DFT results

1. Sn–Bi pair (neutral atoms, isolated), lowest electronic state found, relative to the separated-atom limit: scalar-relativistic LDA (remark: not checked against measurements) interaction energy at a separation of 0.9 Å 569.7 eV, interaction energy at a separation of 1 Å 360.5 eV, interaction energy at a separation of 1.1 Å 229.2 eV
2. B–Hf pair (neutral atoms, isolated), lowest electronic state found, relative to the separated-atom limit: scalar-relativistic CCSD(T) (remark: not checked against measurements; lacks spin-orbit coupling, which matters here; less sure, as one determinant describes the pair poorly) interaction energy at a separation of 1.2 Å 14.48 eV, interaction energy at a separation of 1.3 Å 8.937 eV, interaction energy at a separation of 1.6 Å 0.341 eV
3. Al–Au pair (neutral atoms, isolated), lowest electronic state found, relative to the separated-atom limit: scalar-relativistic PBE0 (remark: not checked against measurements) interaction energy at a separation of 0.25 Å 9630.2 eV, interaction energy at a separation of 0.3 Å 6169.7 eV, interaction energy at a separation of 0.35 Å 4154.6 eV, interaction energy at a separation of 0.4 Å 2899.8 eV, interaction energy at a separation of 0.45 Å 2068.3 eV, interaction energy at a separation of 0.5 Å 1500.2 eV
4. Si–Ag pair (neutral atoms, isolated), lowest electronic state found, relative to the separated-atom limit: scalar-relativistic CCSD(T) (remark: not checked against measurements) interaction energy at a separation of 0.2 Å 11692.2 eV, interaction energy at a separation of 0.25 Å 7180.3 eV, interaction energy at a separation of 0.3 Å 4749.9 eV, interaction energy at a separation of 0.35 Å 3312.0 eV, interaction energy at a separation of 0.4 Å 2339.6 eV, interaction energy at a separation of 0.45 Å 1674.3 eV
5. an isolated pair of neutral B and Br atoms, lowest electronic state found, relative to the separate atoms: scalar-relativistic ωB97M-V (remark: not checked against measurements) interaction energy at a separation of 0.9 Å 57.88 eV, interaction energy at a separation of 1 Å 35.18 eV, interaction energy at a separation of 1.1 Å 20.12 eV, interaction energy at a separation of 1.2 Å 10.35 eV, interaction energy at a separation of 1.3 Å 4.127 eV, interaction energy at a separation of 1.4 Å 0.256 eV
6. Rb–Hf pair (neutral atoms, isolated), lowest electronic state found, relative to the separated-atom limit: scalar-relativistic MP2 (remark: not checked against measurements; lacks spin-orbit coupling, which matters here) interaction energy at a separation of 1.8 Å 10.27 eV, interaction energy at a separation of 2 Å 5.273 eV, interaction energy at a separation of 2.2 Å 2.836 eV, interaction energy at a separation of 2.4 Å 1.586 eV, interaction energy at a separation of 2.6 Å 0.958 eV, interaction energy at a separation of 2.8 Å 0.606 eV
7. Li–Ar pair (neutral atoms, isolated), lowest electronic state found, relative to the separated-atom limit: scalar-relativistic CCSD(T) (remark: not checked against measurements) interaction energy at a separation of 3.25 Å 0.058 eV
8. Si–Fe pair (neutral atoms, isolated), lowest electronic state found, relative to the separated-atom limit: scalar-relativistic PBE0 (remark: not checked against measurements) interaction energy at a separation of 0.5 Å 736.5 eV, interaction energy at a separation of 0.6 Å 427.0 eV, interaction energy at a separation of 0.7 Å 260.2 eV, interaction energy at a separation of 0.8 Å 155.7 eV, interaction energy at a separation of 0.9 Å 92.34 eV, interaction energy at a separation of 1 Å 55.62 eV